Simulation summary

Compound, System, Method, Remark, Result
"bare, unpassivated (-111) surface of the monoclinic polymorph of HfO2", "F atom (bonded to Hf of the surface) of reacted ClF3 (split into ClF (on O) and 2 × F (on Hf)), coverage 0.76 per nm²", r2SCAN ΔSCF on r2SCAN+rVV10 geometries, not checked against measurements; other products may be lower, "core-level shift (CLS) of F 1s with respect to the mean over the distinct F atoms bound to Cl in the free ClF3 molecule -3.38 eV; initial-state part of the F 1s shift (relative to F bonded to Cl in gaseous ClF3, the mean over its unlike such atoms) -2.03 eV; final-state (screening) part of the F 1s shift (relative to F bonded to Cl in gaseous ClF3, the mean over its unlike such atoms) -1.35 eV"
"dehydrated amorphous SiO2 with strained, exposed Si sites and 1.4 free OH/nm²", "F atom (bonded to Hf; one of 3 alike) of intact adsorbed HfF4, coverage 0.69 per nm²", PBEsol ΔSCF on r2SCAN+rVV10 geometries, "not checked against measurements; one small patch, and a learned potential made the glass; the surface is metastable, as it has a lower form; partly dissociated, with a bond stretched by over 18%; at best metastable, as a reacted form is lower", F 1s binding energy shift relative to F bonded to Hf in gas-phase HfF4 -1.75 eV
"bare, unpassivated (0001) surface of the α polymorph of Al2O3", "F atom (bonded to C, and to Al of the surface; one of 2 alike) of intact adsorbed hexafluoroacetylacetone (enol), coverage 0.73 per nm²", r2SCAN ΔSCF on r2SCAN+rVV10 geometries, "not checked against measurements; at best metastable, as a reacted form is lower; a bond of the surface opens", "ΔEB(F 1s) vs. Hhfac(g) (F bound to C, 1.35 Å from its heavy neighbor) -0.64 eV; initial-state part of the F 1s shift (relative to F bonded to C in gaseous Hhfac, 1.35 Å from its heavy neighbour) 0.85 eV; final-state (screening) part of the F 1s shift (relative to F bonded to C in gaseous Hhfac, 1.35 Å from its heavy neighbour) -1.49 eV"
fully H-covered Si(111) (one terminal H per top Si), "F atom (bonded to Si of the surface; one of 2 alike) of reacted ClF3 (split into ClF (with no bond to the surface) and 2 × F (on Si)), coverage 0.87 per nm²", HSE06 ΔSCF on r2SCAN+rVV10 geometries, not checked against measurements; other products may be lower, core-level shift (CLS) of F 1s with respect to the mean over the distinct F atoms bound to Cl in the free ClF3 molecule -3.10 eV